Calculated properties

compound  system  theory  remark  result
a-GaZnO (Ga:Zn = 2:1)  H atom (neighbours Ga at 1.69 Å (which has 3 O), Ga at 1.74 Å (3 O); nearest O at 2.60 and 2.63 Å) at an O vacancy holding one H (charge 0; as H on metal; the missing O was bonded to 2 Ga and 1 Zn; nearest metals Ga at 1.8 Å, Ga at 1.8 Å, Zn at 2.2 Å, Ga at 3.0 Å and Zn at 3.1 Å)  LAK on r²SCAN geometries  a learned potential made the glass; this form is never the stable one in HSE06  site-projected s spin magnetisation (PAW sphere) 0.000 electrons
a-InGaO (In:Ga = 1:2)  In atom (neighbours O at 2.09, 2.15, 2.17, 2.18, 2.20 and 2.30 Å; nearest metal In at 3.04 Å; 4.76 Å from the defect) at an O vacancy (charge +1; the missing O was bonded to 3 Ga; nearest metals Ga at 1.6 Å, Ga at 1.8 Å, Ga at 2.1 Å, In at 3.1 Å and Ga at 3.6 Å)  LAK on r²SCAN geometries  a learned potential made the glass; it may ionize in a larger cell; this form is never the stable one in HSE06  site-projected s spin magnetisation (PAW sphere) 0.003 electrons; p spin population ρp inside the atom's PAW sphere 0.001 electrons; nd↑ − nd↓ in the atom's PAW sphere 0.001 electrons
amorphous multicomponent oxide with In, Ga and Zn cations in a mole ratio of 1:1:4  Zn atom (neighbours O at 1.90, 1.95, 2.01 and 2.06 Å; nearest metal Zn at 2.81 Å; 4.79 Å from the defect) at an O vacancy holding one H (charge 0; as H on metal; the missing O was bonded to 1 In and 2 Zn; nearest metals Zn at 1.6 Å, In at 2.1 Å, In at 2.5 Å, Ga at 3.0 Å and Zn at 3.0 Å)  HSE06 on r²SCAN geometries  a learned potential made the glass; this form is never the stable one in HSE06  site-projected s spin magnetisation (PAW sphere) 0.003 electrons; p spin population ρp inside the atom's PAW sphere 0.003 electrons; nd↑ − nd↓ in the atom's PAW sphere 0.001 electrons
amorphous Ga-Zn oxide (Ga:Zn = 1:1)  Zn atom (neighbours O at 1.90, 1.90, 2.10 and 2.19 Å; nearest metal Zn at 3.05 Å; 4.84 Å from the defect) at an O vacancy holding one H (charge 0; as H on metal; the missing O was bonded to 1 Ga and 3 Zn; nearest metals Zn at 1.8 Å, Zn at 1.9 Å, Ga at 1.9 Å, Ga at 2.9 Å and Zn at 3.0 Å)  HSE06 on r²SCAN geometries  a learned potential made the glass; it may ionize in a larger cell; this form is never the stable one in HSE06  site-projected s spin magnetisation (PAW sphere) 0.007 electrons; p spin population ρp inside the atom's PAW sphere 0.002 electrons; nd↑ − nd↓ in the atom's PAW sphere 0.001 electrons
amorphous phase of InGaZnO4 (3 K/ps quench)  In atom (neighbours O at 2.09, 2.19, 2.20 and 2.34 Å; H at 2.02 Å; nearest metal Ga at 3.07 Å; 2.02 Å from the defect) with the most spin in its sphere at an O vacancy with one H 4.1 Å away (charge 0; as H on metal; the missing O was bonded to 1 In, 1 Ga and 1 Zn; the metals nearest to the vacant site are In at 2.2 Å, Zn at 2.3 Å, In at 2.5 Å, Zn at 2.5 Å and Zn at 3.2 Å)  r²SCAN  a learned potential made the glass; the structure isn't a minimum in HSE06; it may ionize in a larger cell; this form is never the stable one in HSE06  site-projected s spin magnetisation (PAW sphere) 0.072 electrons; p spin population ρp inside the atom's PAW sphere 0.048 electrons; nd↑ − nd↓ in the atom's PAW sphere 0.005 electrons
a-GaZnO (Ga:Zn = 1:5)  H atom (neighbours Zn at 1.67 Å (which has 3 O), Zn at 1.74 Å (3 O); nearest O at 2.90 and 2.92 Å) at an O vacancy holding one H (charge 0; as H on metal; the missing O was bonded to 1 Ga and 2 Zn; nearest metals Zn at 1.8 Å, Zn at 2.1 Å, Zn at 2.7 Å, Ga at 2.7 Å and Zn at 2.8 Å)  HSE06 on r²SCAN geometries  a learned potential made the glass; this form is never the stable one in HSE06  site-projected s spin magnetisation (PAW sphere) 0.002 electrons
a-InGaO (In:Ga = 1:1)  O atom (neighbours Ga at 2.01 Å (which has 5 O), Ga at 2.02 Å (5 O), In at 2.22 Å (6 O), In at 2.25 Å (4 O); 4.38 Å from the defect) at an O vacancy holding one H (charge 0; as H on metal; the missing O was bonded to 1 In and 2 Ga; nearest metals In at 2.1 Å, Ga at 2.1 Å, Ga at 2.2 Å, Ga at 3.1 Å and In at 3.4 Å)  r²SCAN  a learned potential made the glass; this form is never the stable one in HSE06  site-projected s spin magnetisation (PAW sphere) 0.005 electrons; p spin population ρp inside the atom's PAW sphere 0.054 electrons
amorphous multicomponent oxide with In, Ga and Zn cations in a mole ratio of 5:1:6  In atom (neighbours O at 2.08, 2.13, 2.17 and 2.27 Å; H at 2.00 Å; nearest metal Zn at 3.01 Å; 2.0 Å from the defect) at an O vacancy holding one H (charge 0; as H on metal; the missing O was bonded to 2 In and 2 Zn; nearest metals In at 1.7 Å, In at 2.1 Å, Zn at 2.5 Å, Zn at 2.7 Å and Zn at 2.9 Å)  r²SCAN  a learned potential made the glass; it may ionize in a larger cell; this form is never the stable one in HSE06  site-projected s spin magnetisation (PAW sphere) 0.013 electrons; p spin population ρp inside the atom's PAW sphere 0.019 electrons; nd↑ − nd↓ in the atom's PAW sphere 0.009 electrons
a-InZnO (In:Zn = 1:2)  In atom (neighbours O at 2.07, 2.15, 2.17, 2.17 and 2.24 Å; nearest metal Zn at 2.85 Å; 4.38 Å from the defect) at an O vacancy with one H 2.0 Å away (charge 0; as H on metal; the missing O was bonded to 2 In and 2 Zn; the metals nearest to the vacant site are Zn at 1.9 Å, In at 2.0 Å, In at 2.2 Å, Zn at 3.0 Å and Zn at 3.3 Å)  r²SCAN  a learned potential made the glass; it may ionize in a larger cell; this form is never the stable one in HSE06  site-projected s spin magnetisation (PAW sphere) 0.001 electrons; p spin population ρp inside the atom's PAW sphere 0.000 electrons; nd↑ − nd↓ in the atom's PAW sphere 0.000 electrons
amorphous multicomponent oxide with In, Ga and Zn cations in a mole ratio of 5:1:3  Ga atom (neighbours O at 1.79, 1.82 and 1.89 Å; nearest metal Zn at 3.14 Å; 2.32 Å from the defect) with the most spin in its sphere at an O vacancy holding one H (charge 0; as H on metal; the missing O was bonded to 1 Ga and 2 Zn; nearest metals Zn at 1.6 Å, Zn at 2.0 Å, Ga at 2.3 Å, In at 3.1 Å and Ga at 3.4 Å)  HSE06 on r²SCAN geometries  a learned potential made the glass; it may ionize in a larger cell; this form is never the stable one in HSE06  site-projected s spin magnetisation (PAW sphere) 0.067 electrons; p spin population ρp inside the atom's PAW sphere 0.077 electrons; nd↑ − nd↓ in the atom's PAW sphere 0.014 electrons
a-InZnO (In:Zn = 1:1)  In atom (neighbours O at 2.12, 2.43 and 2.45 Å; H at 1.76 Å; nearest metal Zn at 3.09 Å; 1.69 Å from the defect) with the most spin in its sphere at an O vacancy with one H 2.7 Å away (charge 0; as H on metal; the missing O was bonded to 2 In and 1 Zn; the metals nearest to the vacant site are In at 1.7 Å, Zn at 2.1 Å, In at 2.2 Å, In at 3.1 Å and Zn at 3.7 Å)  HSE06 on r²SCAN geometries  a learned potential made the glass; this form is never the stable one in HSE06  site-projected s spin magnetisation (PAW sphere) 0.084 electrons; p spin population ρp inside the atom's PAW sphere 0.129 electrons; nd↑ − nd↓ in the atom's PAW sphere 0.005 electrons
amorphous multicomponent oxide with In, Ga and Zn cations in a mole ratio of 1:1:2  Ga atom (neighbours O at 1.84, 1.84, 1.88 and 2.11 Å; H at 1.90 Å; nearest metal Zn at 2.94 Å; 1.9 Å from the defect) at an O vacancy holding one H (charge 0; as H on metal; the missing O was bonded to 1 In, 1 Ga and 2 Zn; nearest metals In at 1.6 Å, Zn at 2.3 Å, Zn at 2.4 Å, Ga at 2.4 Å and Ga at 3.5 Å)  HSE06 on r²SCAN geometries  a learned potential made the glass; this form is never the stable one in HSE06  site-projected s spin magnetisation (PAW sphere) 0.005 electrons; p spin population ρp inside the atom's PAW sphere 0.015 electrons; nd↑ − nd↓ in the atom's PAW sphere 0.009 electrons
amorphous In-Ga-Zn oxide (In:Ga:Zn = 2:3:1)  O atom (neighbours Ga at 1.80 Å (which has 3 O), Ga at 1.81 Å (4 O); 3.23 Å from the defect) at an O vacancy holding one H (charge 0; as H on metal; the missing O was bonded to 2 In, 1 Ga and 1 Zn; nearest metals In at 2.0 Å, Zn at 2.2 Å, Ga at 2.4 Å, In at 2.9 Å and Ga at 3.5 Å)  LAK on r²SCAN geometries  a learned potential made the glass; it may ionize in a larger cell; this form is never the stable one in HSE06  site-projected s spin magnetisation (PAW sphere) 0.004 electrons; p spin population ρp inside the atom's PAW sphere 0.055 electrons
a-InZnO (In:Zn = 2:1)  In atom (neighbours O at 2.09, 2.12, 2.14 and 2.19 Å; H at 2.35 Å; nearest metal Zn at 3.11 Å; 2.16 Å from the defect) at an O vacancy holding one H (charge 0; as H on metal; the missing O was bonded to 2 In and 1 Zn; nearest metals In at 2.1 Å, In at 2.2 Å, Zn at 2.8 Å, In at 3.5 Å and Zn at 3.7 Å)  LAK on r²SCAN geometries  a learned potential made the glass; it may ionize in a larger cell; this form is never the stable one in HSE06  site-projected s spin magnetisation (PAW sphere) 0.004 electrons; p spin population ρp inside the atom's PAW sphere 0.002 electrons; nd↑ − nd↓ in the atom's PAW sphere 0.002 electrons
a-GaZnO (Ga:Zn = 5:1)  Zn atom (neighbours O at 1.92, 1.97, 2.03, 2.10 and 2.37 Å; nearest metal Zn at 3.00 Å; 4.25 Å from the defect) at an O vacancy with two H 3.8 and 4.0 Å away (charge +1; as unbonded H and H on metal; the missing O was bonded to 3 Ga; the metals nearest to the vacant site are Ga at 1.7 Å, Ga at 2.1 Å, Ga at 2.5 Å, Ga at 3.0 Å and Ga at 3.4 Å)  LAK on r²SCAN geometries  a learned potential made the glass; this form is never the stable one in HSE06  site-projected s spin magnetisation (PAW sphere) 0.001 electrons; p spin population ρp inside the atom's PAW sphere 0.001 electrons; nd↑ − nd↓ in the atom's PAW sphere 0.002 electrons
amorphous multicomponent oxide with In, Ga and Zn cations in a mole ratio of 3:2:1  In atom (neighbours O at 2.03, 2.04, 2.17, 2.22, 2.33 and 2.48 Å; nearest metal In at 3.07 Å; 4.85 Å from the defect) at an O vacancy holding one H (charge 0; as H on metal; the missing O was bonded to 2 In, 1 Ga and 1 Zn; nearest metals Zn at 1.9 Å, Ga at 2.0 Å, In at 2.5 Å, In at 3.0 Å and In at 3.6 Å)  LAK on r²SCAN geometries  a learned potential made the glass; it may ionize in a larger cell; this form is never the stable one in HSE06  site-projected s spin magnetisation (PAW sphere) 0.006 electrons; p spin population ρp inside the atom's PAW sphere 0.001 electrons; nd↑ − nd↓ in the atom's PAW sphere 0.000 electrons
amorphous In-Ga-Zn oxide (In:Ga:Zn = 1:2:1)  Zn atom (neighbours O at 1.92, 1.95, 1.98 and 2.09 Å; nearest metal Ga at 3.07 Å; 2.68 Å from the defect) at an O vacancy with one H 3.4 Å away (charge 0; as H on metal; the missing O was bonded to 1 In, 2 Ga and 1 Zn; the metals nearest to the vacant site are In at 1.8 Å, Zn at 2.0 Å, Ga at 2.5 Å, Ga at 3.2 Å and Ga at 3.3 Å)  HSE06 on r²SCAN geometries  a learned potential made the glass; this form is never the stable one in HSE06  site-projected s spin magnetisation (PAW sphere) 0.003 electrons; p spin population ρp inside the atom's PAW sphere 0.004 electrons; nd↑ − nd↓ in the atom's PAW sphere 0.002 electrons
amorphous multicomponent oxide with In, Ga and Zn cations in a mole ratio of 1:4:1  Ga atom (neighbours O at 1.84, 1.86 and 1.87 Å; nearest metal Zn at 2.92 Å; 1.92 Å from the defect) with the most spin in its sphere at an O vacancy holding one H (charge 0; as H on metal; the missing O was bonded to 1 In and 2 Ga; nearest metals Ga at 1.7 Å, Ga at 1.9 Å, In at 2.4 Å, Ga at 3.4 Å and Zn at 3.5 Å)  HSE06 on r²SCAN geometries  a learned potential made the glass; it may ionize in a larger cell; this form is never the stable one in HSE06  site-projected s spin magnetisation (PAW sphere) 0.158 electrons; p spin population ρp inside the atom's PAW sphere 0.124 electrons; nd↑ − nd↓ in the atom's PAW sphere 0.005 electrons
amorphous multicomponent oxide with In, Ga and Zn cations in a mole ratio of 1:3:6  In atom (neighbours O at 2.08, 2.21, 2.23, 2.24, 2.25 and 2.25 Å; nearest metal Zn at 3.08 Å; 5.99 Å from the defect) at an O vacancy holding one H (charge 0; as H on metal; the missing O was bonded to 1 In, 1 Ga and 2 Zn; nearest metals Ga at 1.9 Å, Zn at 2.0 Å, Zn at 2.3 Å, In at 2.8 Å and Ga at 3.6 Å)  HSE06 on r²SCAN geometries  a learned potential made the glass; it may ionize in a larger cell; this form is never the stable one in HSE06  site-projected s spin magnetisation (PAW sphere) 0.002 electrons; p spin population ρp inside the atom's PAW sphere 0.000 electrons; nd↑ − nd↓ in the atom's PAW sphere 0.000 electrons
amorphous In-Ga oxide (In:Ga = 1:5)  In atom (neighbours O at 2.09, 2.10, 2.11 and 2.54 Å; nearest metal Ga at 3.17 Å; 1.84 Å from the defect) with the most spin in its sphere at an O vacancy with one H 3.9 Å away (charge 0; as H on metal; the missing O was bonded to 1 In and 2 Ga; the metals nearest to the vacant site are Ga at 1.8 Å, In at 1.8 Å, Ga at 2.3 Å, In at 3.3 Å and Ga at 3.5 Å)  LAK on r²SCAN geometries  a learned potential made the glass; this form is never the stable one in HSE06  site-projected s spin magnetisation (PAW sphere) 0.093 electrons; p spin population ρp inside the atom's PAW sphere 0.074 electrons; nd↑ − nd↓ in the atom's PAW sphere 0.003 electrons
amorphous multicomponent oxide with In, Ga and Zn cations in a mole ratio of 1:3:2  Ga atom (neighbours O at 1.86, 1.88 and 2.01 Å; nearest metal Zn at 2.61 Å; 2.84 Å from the defect) with the most spin in its sphere at an O vacancy holding one H (charge 0; as H on metal; the missing O was bonded to 1 In and 2 Ga; nearest metals Ga at 1.7 Å, In at 2.2 Å, Ga at 2.8 Å, Ga at 2.8 Å and Ga at 3.3 Å)  r²SCAN  a learned potential made the glass; this form is never the stable one in HSE06  site-projected s spin magnetisation (PAW sphere) 0.178 electrons; p spin population ρp inside the atom's PAW sphere 0.122 electrons; nd↑ − nd↓ in the atom's PAW sphere 0.001 electrons
amorphous multicomponent oxide with In, Ga and Zn cations in a mole ratio of 2:1:3  Zn atom (neighbours O at 1.92, 1.96 and 2.08 Å; nearest metal Zn at 2.64 Å; 1.59 Å from the defect) with the most spin in its sphere at an O vacancy with one H 3.5 Å away (charge 0; as H on metal; the missing O was bonded to 1 Ga and 3 Zn; the metals nearest to the vacant site are Zn at 1.6 Å, Zn at 2.0 Å, Zn at 2.0 Å, Zn at 2.2 Å and Zn at 3.2 Å)  HSE06 on r²SCAN geometries  a learned potential made the glass; this form is never the stable one in HSE06  site-projected s spin magnetisation (PAW sphere) 0.073 electrons; p spin population ρp inside the atom's PAW sphere 0.063 electrons; nd↑ − nd↓ in the atom's PAW sphere -0.002 electrons
a-InGaO (In:Ga = 3:1)  O atom (neighbours In at 2.13 Å (which has 6 O), In at 2.17 Å (5 O), In at 2.19 Å (5 O), In at 2.27 Å (6 O); 3.29 Å from the defect) at an O vacancy with one H 3.2 Å away (charge 0; as H on metal; the missing O was bonded to 4 In; the metals nearest to the vacant site are In at 1.9 Å, In at 2.0 Å, In at 2.4 Å, In at 3.8 Å and In at 3.8 Å)  LAK on r²SCAN geometries  a learned potential made the glass; it may ionize in a larger cell; this form is never the stable one in HSE06  site-projected s spin magnetisation (PAW sphere) 0.005 electrons; p spin population ρp inside the atom's PAW sphere 0.038 electrons
a-InGaO (In:Ga = 2:1)  Ga atom (neighbours O at 1.81, 1.89 and 1.90 Å; H at 1.61 Å; nearest metal In at 3.02 Å; 1.61 Å from the defect) at an O vacancy holding one H (charge 0; as H on metal; the missing O was bonded to 2 In and 2 Ga; nearest metals In at 1.8 Å, Ga at 2.1 Å, In at 2.5 Å, Ga at 2.9 Å and In at 3.0 Å)  LAK on r²SCAN geometries  a learned potential made the glass; it may ionize in a larger cell; this form is never the stable one in HSE06  site-projected s spin magnetisation (PAW sphere) 0.017 electrons; p spin population ρp inside the atom's PAW sphere 0.028 electrons; nd↑ − nd↓ in the atom's PAW sphere 0.003 electrons
amorphous multicomponent oxide with In, Ga and Zn cations in a mole ratio of 2:1:1  O atom (neighbours Ga at 1.89 Å (which has 3 O), In at 2.12 Å (5 O), In at 2.24 Å (6 O), In at 2.61 Å (6 O); 3.39 Å from the defect) at an O vacancy with one H 2.0 Å away (charge 0; as H on metal; the missing O was bonded to 1 In, 1 Ga and 1 Zn; the metals nearest to the vacant site are Ga at 1.7 Å, In at 2.3 Å, Zn at 2.6 Å, Zn at 2.9 Å and Ga at 3.4 Å)  r²SCAN  a learned potential made the glass; this form is never the stable one in HSE06  site-projected s spin magnetisation (PAW sphere) 0.002 electrons; p spin population ρp inside the atom's PAW sphere 0.045 electrons
a-GaZnO (Ga:Zn = 1:2)  Zn atom (neighbours O at 1.89, 1.91 and 1.92 Å; nearest metal Zn at 2.82 Å; 2.14 Å from the defect) at an O vacancy holding one H (charge 0; as H on metal; the missing O was bonded to 1 Ga and 3 Zn; nearest metals Zn at 1.7 Å, Zn at 2.0 Å, Zn at 2.1 Å, Ga at 2.2 Å and Zn at 3.3 Å)  LAK on r²SCAN geometries  a learned potential made the glass; this form is never the stable one in HSE06  site-projected s spin magnetisation (PAW sphere) 0.014 electrons; p spin population ρp inside the atom's PAW sphere 0.029 electrons; nd↑ − nd↓ in the atom's PAW sphere 0.017 electrons